* Sc3Rh2Zn [P4/mmm, No. 123]: r2SCAN shear modulus 55.5 GPa, modulus of elasticity 144 GPa, Poisson ratio (ν) 0.30, density ρ 6.53 g/cm3, modulus of hydrostatic compression 118 GPa, universal elastic anisotropy index 0.07
* LaGa3 [P63/mmc, No. 194]: r2SCAN (remark: metallic, and in good metals electrons carry most of the heat) B/G ratio 1.59, speed of longitudinal sound waves 4.37 km/s, S-wave velocity VS 2.56 km/s, Debye-averaged speed of sound 2.84 km/s, T_Debye 303 K, κL,min 0.68 W/mK
* Sc3IrZn3Ge2 [P-62m]: r2SCAN bulk modulus B0 108 GPa
* Y14Ge4O29F5 [P1, No. 1]: r2SCAN shifted to the HSE06 gap long-wavelength refractive index 1.88, high-frequency dielectric constant ε∞ 3.52, refractive index at a wavelength of 589 nm 2.04, double refraction at long wavelengths 0.056, optical anisotropy Δn (589 nm) 0.139, optical absorption edge at 1 μm⁻¹ (direct transitions only) 2.24 eV
* PbIn2NpBr8 [P2/m, No. 10]: r2SCAN+U ΔE_hull 120 meV per atom, density ρ 4.65 g/cm3
* Zr4Co3Ni [Pmm2, No. 25]: r2SCAN bulk modulus B0 132 GPa
* ordered ZnSe0.75S0.25 [P-43m, No. 215]: HSE06 calculated smallest direct gap 2.59 eV, calculated band gap with SOC 2.49 eV
* Tb2O2S [P-3m1]: r2SCAN stiffness matrix element C11 219 GPa, stiffness matrix element C12 95.9 GPa, stiffness matrix element C13 81.5 GPa, stiffness matrix element C33 212 GPa, stiffness matrix element C44 82.9 GPa, stiffness matrix element C14 3.7 GPa
* In2Zr3OF12 [R-3m, No. 166]: r2SCAN + spin-orbit coupling magnitude of the valence-band spin splitting 0.00 meV, coefficient α of the SOC-induced valence-band spin splitting 0.00 eV Å, SOC-induced conduction-band spin splitting 0.00 meV, linear spin-splitting coefficient of the conduction band 0.00 eV Å
* B11 ZrAg [P4/nmm]: r2SCAN shortest Ag–Ag bond length 2.87 Å, shortest Zr–Ag distance 3.06 Å
* Tl2HfSe3 [P21/m]: r2SCAN+rVV10 shifted to the HSE06 gap long-wavelength refractive index 3.06, high-frequency dielectric constant ε∞ 9.38, refractive index at a wavelength of 589 nm 3.60, double refraction at long wavelengths 0.108, optical anisotropy Δn (589 nm) 0.318, optical absorption edge at 1 μm⁻¹ (direct transitions only) 1.64 eV
* Ta8NbW2 [C2/m, No. 12]: r2SCAN interband imaginary permittivity ε″ at 3 eV 17, interband imaginary permittivity ε″ at 5 eV 17
* Hf2Pd3Cu [P4mm]: r2SCAN Re(ε) at 633 nm 7.2, imaginary permittivity ε″ at 633 nm 6.9
* SrLa3Fe4O12 [Pm]: r2SCAN+U net magnetic moment μ 0.0 μB/atom
* La3AgAl3 [C2/m, No. 12]: r2SCAN shortest Al–Al bond length 2.61 Å, shortest Ag–Al distance 2.69 Å, shortest La–Al distance 3.19 Å
* YSc5Mg6 [Immm, No. 71]: r2SCAN stiffness matrix element C44 56.9 GPa, stiffness matrix element C55 13.7 GPa, stiffness matrix element C66 56.9 GPa
* YSnOSe2 [P4/nmm, No. 129]: r2SCAN+rVV10 reflectivity for light of wavelength 450 nm 28 %, reflectivity for light of wavelength 550 nm 18 %, reflectivity for light of wavelength 633 nm 15 %, reflectivity for light of wavelength 650 nm 15 %
* Hf4NSe5 [C2/m, No. 12]: r2SCAN calculated band gap with SOC 0.00 eV
* CoIr3 [Pmmm, No. 47]: r2SCAN ΔHf 0.0 eV per atom
* Hf2ZrIrN [Cmcm, No. 63]: r2SCAN reflectivity for light of wavelength 450 nm 45 %, reflectivity for light of wavelength 550 nm 50 %, reflectivity for light of wavelength 633 nm 53 %, reflectivity for light of wavelength 650 nm 54 %
* T2-phase Nb5GeB2: r2SCAN absolute value of the nuclear quadrupole coupling constant of boron 0.644 MHz, highest nuclear quadrupole resonance frequency of boron 0.324 MHz
* SrLaMgTaO6 [F-43m, No. 216]: HSE06 calculated smallest direct gap 5.22 eV, calculated band gap with SOC 5.13 eV, calculated lowest direct bandgap including spin-orbit interaction 5.13 eV
* TlBiPa2O8 [I-4, No. 82]: r2SCAN electric field gradient (EFG) Vzz at thallium nuclei 6.70 ×10²¹ V/m², ηQ(Tl) 0.00, electric field gradient (EFG) Vzz at bismuth nuclei 3.54 ×10²¹ V/m², ηQ(Bi) 0.00, absolute value of the nuclear quadrupole coupling constant of bismuth 36.1 MHz, highest nuclear quadrupole resonance frequency of bismuth 6.01 MHz
* CdBrCl2 [P-1, No. 2]: HSE06 calculated Eg 2.7 eV
* tavorite-type LiCr(PO4)F: HSE06 magnitude of the largest Cr magnetic moment within atomic spheres 2.45 μ_B
* MnRhO4 [Cmmm]: r2SCAN+U plasma frequency ωp 1.54 eV, RMS Fermi velocity 1.79 ×10⁵ m/s, resistivity–mean free path product (ρλ) 40.6 ×10⁻¹⁶ Ω m², plasma frequency along the direction where it is lowest 1.23 eV, largest principal plasma frequency 1.91 eV, best-axis ρλ 27.2 ×10⁻¹⁶ Ω m²
* Cs2Cu(SO4)2·6H2O [P21/c, No. 14]: HSE06 calculated Eg 4.6 eV
* ScPd2In2 [P-3m1, No. 164]: r2SCAN absolute value of the nuclear quadrupole coupling constant of palladium 40.1 MHz, highest nuclear quadrupole resonance frequency of palladium 12.0 MHz, electric field gradient (EFG) Vzz at indium nuclei -12.5 ×10²¹ V/m², ηQ(In) 0.00, absolute value of the nuclear quadrupole coupling constant of indium 233 MHz, highest nuclear quadrupole resonance frequency of indium 38.9 MHz
* Sr6Ag5Ga [Immm, No. 71]: r2SCAN occupation n_4d per Ag atom 9.9, DOS-weighted average of E − EF over occupied Ag 4d states -4.88 eV, occupation n_4s per Ga atom 1.7, DOS-weighted average of E − EF over occupied Ga 4s states -5.66 eV, occupation n_4p per Ga atom 3.2, DOS-weighted average of E − EF over occupied Ga 4p states -0.94 eV
* Sr4Au [Pm-3m]: r2SCAN bulk modulus B0 19 GPa
* Ga2S3 [R-3m]: r2SCAN+rVV10 stiffness matrix element C11 155 GPa, stiffness matrix element C12 63.5 GPa, stiffness matrix element C13 13.1 GPa, stiffness matrix element C33 41.6 GPa, stiffness matrix element C44 13.9 GPa, stiffness matrix element C14 3.2 GPa
* Ag3Zn13 [Amm2, No. 38]: r2SCAN hyperbolic bandwidth 0.00 eV, avg. Im ε_inter for λ from 800 to 2500 nm 66